First-principles data

Compound  Symmetry  Theory  Result
LiTl2Np3O12  R-3m  DFT-r2SCAN  5f-projected electron count per Np site in the occupied bands 3.5; neptunium 5f band centre (filled states only, valence band top at zero) -2.34 eV; 2p-projected electron count per O site in the occupied bands 4.4; oxygen 2p band centre (filled states only, valence band top at zero) -2.53 eV
LiScNiGe  F-43m, cubic  DFT-r2SCAN  4p-projected electron count per Ge site in the occupied bands 3.6; germanium 4p band centre (filled states only, valence band top at zero) -3.07 eV
VWPt4  P4/mmm, tetragonal  DFT-r2SCAN  3d-projected electron count per V site in the occupied bands 3.8; normalized first moment of the occupied V 3d projected density of states about EF -1.95 eV; 5d-projected electron count per W site in the occupied bands 4.9; normalized first moment of the occupied W 5d projected density of states about EF -3.53 eV; 5d-projected electron count per Pt site in the occupied bands 8.9; normalized first moment of the occupied Pt 5d projected density of states about EF -3.92 eV
Bi2ScGaO6  P21/c  DFT-r2SCAN  6s-projected electron count per Bi site in the occupied bands 1.8; bismuth 6s band centre (filled states only, valence band top at zero) -8.36 eV; 6p-projected electron count per Bi site in the occupied bands 1.3; bismuth 6p band centre (filled states only, valence band top at zero) -3.90 eV; 3d-projected electron count per Sc site in the occupied bands 1.2; scandium 3d band centre (filled states only, valence band top at zero) -3.30 eV
CsAg3ZrTe4  P21/m, monoclinic  r2SCAN+rVV10  5s-projected electron count per Te site in the occupied bands 1.8; tellurium 5s band centre (filled states only, valence band top at zero) -10.92 eV; 5p-projected electron count per Te site in the occupied bands 4.6; tellurium 5p band centre (filled states only, valence band top at zero) -2.27 eV
Ba2PtAs3  Fmmm, orthorhombic  r2SCAN+rVV10  5p-projected electron count per Ba site in the occupied bands 6.0; normalized first moment of the occupied Ba 5p projected density of states about EF -13.46 eV; 5d-projected electron count per Pt site in the occupied bands 9.1; normalized first moment of the occupied Pt 5d projected density of states about EF -3.19 eV; 4s-projected electron count per As site in the occupied bands 1.8; normalized first moment of the occupied As 4s projected density of states about EF -10.87 eV
PdPtBi  C2/m, monoclinic  DFT-r2SCAN  4d-projected electron count per Pd site in the occupied bands 9.3; normalized first moment of the occupied Pd 4d projected density of states about EF -2.75 eV; 5d-projected electron count per Pt site in the occupied bands 9.1; normalized first moment of the occupied Pt 5d projected density of states about EF -3.05 eV; 6s-projected electron count per Bi site in the occupied bands 1.8; normalized first moment of the occupied Bi 6s projected density of states about EF -11.12 eV
La2GaSb4  P-4m2  r2SCAN+rVV10  5d-projected electron count per La site in the occupied bands 2.2; normalized first moment of the occupied La 5d projected density of states about EF -2.96 eV; 4f-projected electron count per La site in the occupied bands 0.2; normalized first moment of the occupied La 4f projected density of states about EF -1.81 eV; 4s-projected electron count per Ga site in the occupied bands 1.1; normalized first moment of the occupied Ga 4s projected density of states about EF -7.75 eV
ordered CsMg0.5Cd0.5Bi  P-4m2, tetragonal  r2SCAN+rVV10  6p-projected electron count per Bi site in the occupied bands 4.7; bismuth 6p band centre (filled states only, valence band top at zero) -1.68 eV
LaScZn4  P6/mmm, hexagonal  DFT-r2SCAN  3d-projected electron count per Zn site in the occupied bands 9.9; normalized first moment of the occupied Zn 3d projected density of states about EF -7.19 eV
C7H5Cl6OSb  P21/m  r2SCAN+rVV10  5s-projected electron count per Sb site in the occupied bands 1.2; antimony 5s band centre (filled states only, valence band top at zero) -10.78 eV; 5p-projected electron count per Sb site in the occupied bands 1.4; antimony 5p band centre (filled states only, valence band top at zero) -4.42 eV; 1s-projected electron count per H site in the occupied bands 0.7; hydrogen 1s band centre (filled states only, valence band top at zero) -4.88 eV
Na3UGe2Te6  C2/m, monoclinic  r2SCAN+rVV10  6d-projected electron count per U site in the occupied bands 2.7; 5f-projected electron count per U site in the occupied bands 2.9; uranium 5f band centre (filled states only, valence band top at zero) -0.86 eV; 4s-projected electron count per Ge site in the occupied bands 1.9; germanium 4s band centre (filled states only, valence band top at zero) -6.68 eV; 4p-projected electron count per Ge site in the occupied bands 2.0
Nb5GaSi2  I4/mcm, tetragonal  DFT-r2SCAN  4d-projected electron count per Nb site in the occupied bands 4.3; normalized first moment of the occupied Nb 4d projected density of states about EF -2.28 eV; 4s-projected electron count per Ga site in the occupied bands 1.1; normalized first moment of the occupied Ga 4s projected density of states about EF -7.05 eV; 4p-projected electron count per Ga site in the occupied bands 2.4; normalized first moment of the occupied Ga 4p projected density of states about EF -2.53 eV
Sc6Ge2AsSe3  C2/m, monoclinic  DFT-r2SCAN  3d-projected electron count per Sc site in the occupied bands 1.8; normalized first moment of the occupied Sc 3d projected density of states about EF -2.82 eV; 4s-projected electron count per Ge site in the occupied bands 1.4; normalized first moment of the occupied Ge 4s projected density of states about EF -8.55 eV; 4p-projected electron count per Ge site in the occupied bands 3.4; normalized first moment of the occupied Ge 4p projected density of states about EF -2.03 eV
ZrNb2Ge2  P4/mbm, tetragonal  DFT-r2SCAN  4p-projected electron count per Ge site in the occupied bands 2.8; normalized first moment of the occupied Ge 4p projected density of states about EF -3.87 eV
ordered LiHf0.5Zr0.5ON  P4/mmm, tetragonal  DFT-r2SCAN  5d-projected electron count per Hf site in the occupied bands 1.9; hafnium 5d band centre (filled states only, valence band top at zero) -3.08 eV; 4d-projected electron count per Zr site in the occupied bands 2.0; zirconium 4d band centre (filled states only, valence band top at zero) -3.10 eV; 2p-projected electron count per O site in the occupied bands 5.1; oxygen 2p band centre (filled states only, valence band top at zero) -2.58 eV
BaNi6Al12  R-3m, rhombohedral  DFT-r2SCAN  5p-projected electron count per Ba site in the occupied bands 5.9; normalized first moment of the occupied Ba 5p projected density of states about EF -13.91 eV; 3d-projected electron count per Ni site in the occupied bands 9.0; normalized first moment of the occupied Ni 3d projected density of states about EF -2.74 eV; 3p-projected electron count per Al site in the occupied bands 2.3; normalized first moment of the occupied Al 3p projected density of states about EF -4.05 eV
Mg6InGa2  Immm, orthorhombic  DFT-r2SCAN  4p-projected electron count per Ga site in the occupied bands 3.4; normalized first moment of the occupied Ga 4p projected density of states about EF -2.83 eV
K2NbBr4F2  C2/m  r2SCAN+rVV10  2p-projected electron count per F site in the occupied bands 5.5; fluorine 2p band centre (filled states only, valence band top at zero) -5.84 eV
LiZr2(AsO4)3  R-3c, rhombohedral  DFT-r2SCAN  4d-projected electron count per Zr site in the occupied bands 1.7; zirconium 4d band centre (filled states only, valence band top at zero) -3.36 eV; 4s-projected electron count per As site in the occupied bands 0.5; arsenic 4s band centre (filled states only, valence band top at zero) -8.30 eV; 4p-projected electron count per As site in the occupied bands 1.1; arsenic 4p band centre (filled states only, valence band top at zero) -4.63 eV
Y2Cu4GaGe3  P-4m2, tetragonal  DFT-r2SCAN  4p-projected electron count per Ga site in the occupied bands 2.4; normalized first moment of the occupied Ga 4p projected density of states about EF -3.73 eV; 4s-projected electron count per Ge site in the occupied bands 1.4; normalized first moment of the occupied Ge 4s projected density of states about EF -9.17 eV; 4p-projected electron count per Ge site in the occupied bands 3.3; normalized first moment of the occupied Ge 4p projected density of states about EF -3.38 eV
Sc3MgCu4  R-3m, rhombohedral  DFT-r2SCAN  3d-projected electron count per Sc site in the occupied bands 2.0; normalized first moment of the occupied Sc 3d projected density of states about EF -1.92 eV; 3d-projected electron count per Cu site in the occupied bands 9.7; normalized first moment of the occupied Cu 3d projected density of states about EF -3.32 eV
KCr3S5  C2/m, monoclinic  DFT-r2SCAN  3p-projected electron count per K site in the occupied bands 6.0; potassium 3p band centre (filled states only, valence band top at zero) -13.82 eV; 3d-projected electron count per Cr site in the occupied bands 4.7; chromium 3d band centre (filled states only, valence band top at zero) -2.14 eV; 3p-projected electron count per S site in the occupied bands 4.8; sulfur 3p band centre (filled states only, valence band top at zero) -2.86 eV
Sr3AgPtO6  R-3c, rhombohedral  DFT-r2SCAN  4d-projected electron count per Ag site in the occupied bands 9.7; normalized first moment of the occupied Ag 4d projected density of states about EF -2.88 eV; 5d-projected electron count per Pt site in the occupied bands 7.5; normalized first moment of the occupied Pt 5d projected density of states about EF -4.33 eV; 2p-projected electron count per O site in the occupied bands 5.1; normalized first moment of the occupied O 2p projected density of states about EF -2.79 eV
FeOTe  Pmma, orthorhombic  r2SCAN+rVV10  5p-projected electron count per Te site in the occupied bands 4.0; normalized first moment of the occupied Te 5p projected density of states about EF -3.53 eV
NaLi2Rh3O6  C2/m, monoclinic  DFT-r2SCAN  4d-projected electron count per Rh site in the occupied bands 7.4; rhodium 4d band centre (filled states only, valence band top at zero) -2.42 eV; 2p-projected electron count per O site in the occupied bands 5.0; oxygen 2p band centre (filled states only, valence band top at zero) -4.51 eV
Sc8AlC4  I4/m, tetragonal  DFT-r2SCAN  3d-projected electron count per Sc site in the occupied bands 1.7; normalized first moment of the occupied Sc 3d projected density of states about EF -2.03 eV; 3p-projected electron count per Al site in the occupied bands 2.7; normalized first moment of the occupied Al 3p projected density of states about EF -1.60 eV; 2p-projected electron count per C site in the occupied bands 3.5; normalized first moment of the occupied C 2p projected density of states about EF -2.48 eV
ScFe2B2C  I4/mmm, tetragonal  DFT-r2SCAN  2p-projected electron count per C site in the occupied bands 3.4; normalized first moment of the occupied C 2p projected density of states about EF -5.10 eV
La2ZnAl2  C2/m, monoclinic  DFT-r2SCAN  3p-projected electron count per Al site in the occupied bands 2.4; normalized first moment of the occupied Al 3p projected density of states about EF -1.67 eV
NiV2Se4  C2/m, monoclinic  DFT-r2SCAN  3d-projected electron count per Ni site in the occupied bands 8.6; normalized first moment of the occupied Ni 3d projected density of states about EF -2.75 eV; 3d-projected electron count per V site in the occupied bands 3.8; normalized first moment of the occupied V 3d projected density of states about EF -1.93 eV; 4p-projected electron count per Se site in the occupied bands 4.6; normalized first moment of the occupied Se 4p projected density of states about EF -3.51 eV
La5Ru3Al2  I213  DFT-r2SCAN  3p-projected electron count per Al site in the occupied bands 2.0; normalized first moment of the occupied Al 3p projected density of states about EF -2.17 eV
Ba2AgBi3  Pmm2  r2SCAN+rVV10  6p-projected electron count per Bi site in the occupied bands 4.0; normalized first moment of the occupied Bi 6p projected density of states about EF -2.39 eV